Calculated properties

Formula & Space group & System & Theory & Result \\
\hline
Mg3Rh3Bi & R-3m & - & r²SCAN & theoretical density 7.92 g/cm^3; decomposition energy (negative if stable) 41 meV atom⁻¹; energy of cohesion 3.81 eV atom⁻¹; electronic density of states at the Fermi level N(E_F) 0.49 per eV per atom \\
BaICl & P4/nmm, No. 129 & - & r2SCAN+rVV10 & modulus of rigidity 14 GPa; elastic modulus (E) 37 GPa \\
(1 1 0)-oriented MnFeGa2 surface & P4/mmm, No. 123 & - & r²SCAN & surface energy σ 1.55 J m-2 \\
(20-25)-oriented V6Fe7 surface & R-3m, No. 166 & - & r²SCAN & surface energy σ 2.56 J m-2 \\
(10-11)-oriented MnFeGa surface & P63/mmc, No. 194 & - & r²SCAN & surface energy σ 1.81 J m-2 \\
(0 0 1)-oriented Li2SrCoO4 surface & I-42m, No. 121 & - & r²SCAN & surface energy σ 0.89 J m-2 \\
MgGa2Te4 & P-3m1 & (0001) surface & r2SCAN+rVV10 & surface energy σ 0.12 J m-2 \\
FeSbSe & P21/c, No. 14 & - & DD-r2SCANH with spin-orbit coupling & DD-r²SCANH E_g(min. direct) − E_g(fundamental) 0.13 eV \\